DFT results

trigonal Pt2Au (space group P-3m1), (0001) slab, 13.9 Å slab
functional: DFT (r2SCAN)
mean nearest-neighbour distance: 2.802 angstrom
slab thickness d between the centres of the outermost atoms: 11.77 angstrom
minimum nearest-neighbour distance: 2.799 angstrom

Sr4ZnCdO6 (space group C2/m)
functional: AM05
electron effective mass: 0.38 mₑ

monoclinic In2AlSb3 (space group Cm), (010) slab, 11.5 Å slab
functional: DFT (r2SCAN)
remark: doubtful: it includes the strain energy of another functional's geometry
E_surf: 0.33 J/m2

rhombohedral Ag8Cu (space group R-3), (0001) slab, 20.8 Å slab
functional: HISS
average DOS within approximately ±0.2 eV of the Fermi level: 0.228 states/eV per atom

monoclinic RbAgHgSe2 (space group C2/m), Ni_Ag, 1 in every 6 substituted
functional: HSEsol
computed HOMO-LUMO gap: 0.826 eV
net spin magnetisation per cell: 1 μB
largest local magnetic moment (spin contribution): 0.923 μB

trigonal Ir2Pt (space group P-3m1), (0001) slab, 13.4 Å slab
functional: rev-vdW-DF2
remark: doubtful: it includes the strain energy of another functional's geometry
E_surf: 2.95 J/m2

tetragonal FeCo2Ga (space group P4/mmm), neutral Fe_Co, 32-site supercell
functional: DFT (PBEsol)
average DOS within approximately ±0.4 eV of the Fermi level: 0.654 states/eV per atom
electron spin polarization in an energy window around EF: -13.51 %
net spin magnetisation per cell: 38.61 μB
largest local magnetic moment (spin contribution): 2.756 μB

rhombohedral MgSn2As2 (space group R-3m), (11-20) slab, 8.1 Å slab
functional: hybrid DFT (HSE06)
computed E_gap: 0.34 eV